Computed values

Compound, Space group, Case, Method, Remark, Result
Li₈Pb₃(110), C2/m, slab thickness = 4.0 Å, HISS, doubtful: it includes the strain energy of another functional's geometry, surface formation energy 0.56 J/m²
CdZn₂S₃, Imm2, "neutral Zn vacancy, cell size N_atoms = 30", r²SCAN, -, mean outward displacement of first-shell atoms from the defect site -0.021 Å; maximum atomic displacement in the host lattice 0.084 Å
Zn₄Se₃Te, Amm2, "neutral Te-on-Se antisite defect (site 1 of 2), 32-site supercell, all Δμ = 0 relative to the elemental phases", GGA-PBEsol, -, E_form 0.60 eV
iridium(VI) oxide(112̄0), R3̄c, slab thickness = 7.2 Å, r2SCAN+D3(BJ)-ATM, -, surface formation energy 1.13 J/m²
Ta₂WS₅Se, Cm, "substitutional N impurity at the S site (site 3 of 3), on 1 of 20 sublattice sites", optB88-vdW, -, density of states N(E) averaged over approximately EF ± 0.4 eV 0.487 states/eV per atom
GaAlN2, Cm, "(010) surface, 7.9 Å film", rev-vdW-DF2, -, ionization energy 5.86 eV
Rb₃KH₄, Pm3̄m, -, DD-RSH-CAM, -, calculated maximum gap around the Fermi energy 5.351 eV; calculated HOMO-LUMO gap 5.351 eV
BaScAu(100), P4/nmm, slab thickness = 9.6 Å, GGA-PBEsol, -, work function φ 2.63 eV